{"formula": "Y2Co4GaGe3", "sg": "P-4m2", "xc": "r²SCAN", "number of electrons in occupied 4p states per Ga atom": 2.3, "band center ε_4p − EF of occupied Ga states [eV]": -3.55, "number of electrons in occupied 4s states per Ge atom": 1.4, "band center ε_4s − EF of occupied Ge states [eV]": -9.21, "number of electrons in occupied 4p states per Ge atom": 3.1, "band center ε_4p − EF of occupied Ge states [eV]": -3.42}
{"formula": "In11Sn", "sg": "P6/mmm", "xc": "r²SCAN", "absorptive part of the interband relative permittivity at 0.5 eV": 181, "absorptive part of the interband relative permittivity at 0.75 eV": 93, "absorptive part of the interband relative permittivity at 1 eV": 65, "absorptive part of the interband relative permittivity at 1.25 eV": 54, "absorptive part of the interband relative permittivity at 1.5 eV": 31, "absorptive part of the interband relative permittivity at 2 eV": 14}
{"formula": "Ba4Zn2Si21", "sg": "Ama2", "xc": "r²SCAN", "closest Si–Si contact distance [Å]": 2.32, "Zn–Si nearest-neighbor distance [Å]": 2.44, "Ba–Si nearest-neighbor distance [Å]": 3.32}
{"formula": "AuSH", "sg": "Aem2", "xc": "r2SCAN+rVV10", "effective mass of electrons [m₀]": 0.51}
{"formula": "KAgTe", "sg": "P63/mmc", "xc": "HSE06", "calculated electronic band gap [eV]": 1.42}
{"formula": "CrPd5Se", "sg": "P4/mmm", "xc": "r²SCAN", "number of electrons in occupied 3d states per Cr atom": 4.8, "band center ε_3d − EF of occupied Cr states [eV]": -1.55, "number of electrons in occupied 4d states per Pd atom": 9.3, "band center ε_4d − EF of occupied Pd states [eV]": -2.95, "number of electrons in occupied 4p states per Se atom": 4.2, "band center ε_4p − EF of occupied Se states [eV]": -5.70}
{"formula": "C6H8CdN6O6", "sg": "P21/c", "xc": "r2SCAN+rVV10", "m* of holes at 19° from the normal to (100) [m₀]": 1.4, "hole effective mass along the b axis [m₀]": 4.9}
{"formula": "Y2FeSi4", "sg": "Amm2", "xc": "r²SCAN", "remark": "metallic, and in good metals electrons carry most of the heat", "Pugh's ratio B/G": 1.40, "longitudinal elastic wave velocity (vl) [km s⁻¹]": 6.02, "transverse sound velocity [km s⁻¹]": 3.64, "mean sound speed [km s⁻¹]": 4.03, "Debye temp. [K]": 456, "κL,min [W m-1 K-1]": 1.1}